the reaction O2* → 2 O* on Rh(111) precovered with 1.3 hfac per nm², 1.57 nm² cell, hfac: hexafluoroacetylacetonate by RPBE//rev-vdW-DF2 (remark: any barrier to entering the layer is left out) → energy of the transition state relative to the gas-phase reactant -0.76 eV
the reaction Ru(hfac)2(CO)2* → Ru(hfac)2(CO)* + CO* on Ru(0001) precovered with 13.2 Al per nm², 1.59 nm² cell, hfac: hexafluoroacetylacetonate by RPBE//rev-vdW-DF2 (remark: the surface itself rearranges; the search may have missed a lower arrangement of the layer) → energy of the transition state relative to the gas-phase reactant 0.49 eV
the reaction AlH3(N(CH3)3)* → AlH2(N(CH3)3)* + H* on Mo(110) precovered with 8.0 Cl per nm², 1.12 nm² cell by rev-vdW-DF2 (remark: this method missed its lab check on clean surfaces' barriers; the barrier may be too high, as the path starts above the reactants' lowest state; the saddle has no imaginary mode on a rigid slab; the layer rearranges into a higher form than its reference, and a lower one may exist) → energy of the transition state relative to the gas-phase reactant -1.32 eV, energy of the transition state less that on the clean surface, both relative to the gas 2.13 eV
the reaction SiH3N(CH3)2* → SiH2N(CH3)2* + H* on Si-terminated CoSi2(111) precovered with 2.7 Me-amd per nm², 1.49 nm² cell, Me-amd: N,N'-dimethylacetamidinate by r2SCAN+rVV10//rev-vdW-DF2 (remark: the same calculation in rev-vdW-DF2 missed its lab check on clean surfaces' barriers; the layer has a lower arrangement that the search missed) → energy of the transition state relative to the gas-phase reactant 0.15 eV
HI(a) → H(a) + I(a) on the (111) face of iridium precovered with iodine at 5.8 atoms/nm², 1.03 nm² cell by RPBE//rev-vdW-DF2 (remark: any barrier to entering the layer is left out) → energy of the transition state relative to the gas-phase reactant 0.15 eV
reaction TiCpCl3* → Ti(cyclo[CCHCHCHCH])Cl3* + H* on Al-terminated Al3Ti(110) precovered with 17.1 Al per nm², 1.4 nm² cell by r2SCAN+rVV10//rev-vdW-DF2 (remark: the same calculation in rev-vdW-DF2 missed its lab check on clean surfaces' barriers; the surface itself rearranges; the barrier may be too low, as DFT didn't follow the whole path; DFT didn't follow the whole path) → energy of the transition state relative to the gas-phase reactant 0.21 eV, energy of the transition state less that on the clean surface, both relative to the gas 0.30 eV